When SnGeSi4O12 [C222] is calculated with PBE0 (remark: doubtful: it includes the strain energy of another functional's geometry), the energy of mixing ΔE_mix (reference states: GeSi2O6 and SnSi2O6, both in space group C222) is 4.504 meV/atom.